Simulation summary

amorphous In-Ga-Zn-O (In:Ga:Zn = 1:3:6), Zn atom (bonded to 4 O; 3.31 Å from the defect) at an O vacancy (charge 0; the missing O was bonded to 1 Ga and 3 Zn; nearest metals Zn at 1.4 Å, Ga at 1.6 Å, Zn at 2.4 Å, Zn at 2.6 Å and Zn at 3.3 Å) | LAK on r2SCAN geometries (remark: such values missed their lab check; a learned potential made the glass; includes a lasting rearrangement of the glass) | ⁶⁷Zn NQCC (C_Q): 32.9 MHz
amorphous indium-zinc oxide (1:2 In:Zn), Zn atom (bonded to 4 O; 3.86 Å from the defect) at an O vacancy (charge 0; the missing O was bonded to 3 Zn; nearest metals Zn at 1.5 Å, Zn at 1.7 Å, Zn at 1.7 Å, Zn at 2.9 Å and Zn at 3.2 Å) | LAK on r2SCAN geometries (remark: such values missed their lab check; a learned potential made the glass) | ⁶⁷Zn NQCC (C_Q): 15.9 MHz
am-InGaZnO4, Zn atom (bonded to 4 O; 2.84 Å from the defect) at an O vacancy holding one H (charge -1; as H on metal; the missing O was bonded to 1 In, 1 Ga and 1 Zn; nearest metals Zn at 1.7 Å, In at 1.9 Å, Ga at 2.3 Å, Ga at 2.6 Å and Ga at 3.1 Å) | LAK on r2SCAN geometries (remark: such values missed their lab check; a learned potential made the glass; it may ionize in a larger cell; metals trap two of the electrons, and in HSE06 such forms are almost never as stable as charge +1) | ⁶⁷Zn NQCC (C_Q): 10.0 MHz
amorphous Ga-Zn oxide (Ga:Zn = 1:5), Zn atom (bonded to 4 O; 3.46 Å from the defect) at an O vacancy (charge 0; the missing O was bonded to 1 Ga and 3 Zn; nearest metals Zn at 1.4 Å, Zn at 1.8 Å, Zn at 1.9 Å, Ga at 3.0 Å and Zn at 3.4 Å) | HSE06 on r2SCAN geometries (remark: such values missed their lab check; a learned potential made the glass; includes a lasting rearrangement of the glass) | ⁶⁷Zn NQCC (C_Q): 21.1 MHz
amorphous In-Ga-Zn-O (In:Ga:Zn = 1:2:1), Zn atom (neighbours O at 1.91, 1.94, 2.05 and 2.32 Å; nearest metal Ga at 3.00 Å; 2.55 Å from the defect) at an O vacancy (charge +2; the missing O was bonded to 1 In, 1 Ga and 1 Zn; nearest metals Zn at 2.5 Å, In at 2.8 Å, Ga at 2.9 Å, Ga at 3.2 Å and Zn at 3.3 Å) | LAK on r2SCAN geometries (remark: such values missed their lab check; a learned potential made the glass) | ⁶⁷Zn NQCC (C_Q): 37.2 MHz | EFG asymmetry parameter η: 0.76
amorphous indium-zinc oxide (1:3 In:Zn), Zn atom (bonded to 4 O; to 5 O without the defect; 2.14 Å from the defect) at an O vacancy holding one H (charge -1; as H on metal; the missing O was bonded to 1 In and 3 Zn; nearest metals Zn at 1.3 Å, In at 2.0 Å, Zn at 2.1 Å, Zn at 2.3 Å and Zn at 3.1 Å) | r2SCAN (remark: such values missed their lab check; a learned potential made the glass; it may ionize in a larger cell; metals trap two of the electrons, and in HSE06 such forms are almost never as stable as charge +1; the sign means little, as η is near 1) | ⁶⁷Zn NQCC (C_Q): 9.0 MHz | EFG asymmetry parameter η: 1
amorphous In-Zn oxide (In:Zn = 1:5), Zn atom (bonded to 4 O; 3.70 Å from the defect) at an O vacancy (charge 0; the missing O was bonded to 2 In and 2 Zn; nearest metals In at 1.2 Å, Zn at 2.0 Å, In at 2.5 Å, Zn at 2.7 Å and Zn at 3.6 Å) | HSE06 on r2SCAN geometries (remark: such values missed their lab check; a learned potential made the glass) | ⁶⁷Zn NQCC (C_Q): -23.9 MHz
amorphous gallium-zinc oxide (1:1 Ga:Zn), Zn atom (bonded to 4 O at 1.91 to 2.13 Å), defect-free, quenched sample 6 | HSE06 on r2SCAN geometries (remark: such values missed their lab check; a learned potential made the glass; the sign means little, as η is near 1) | ⁶⁷Zn NQCC (C_Q): 27.6 MHz